First-principles data

Al3PSb2 (Imm2), (1 0 0) facet, 10.5 Å thick film by PBEsol => conduction band minimum below the vacuum level 4.54 eV
ordered In0.5Ga0.5Se, sheet by r2SCAN => conduction band minimum below the vacuum level 4.10 eV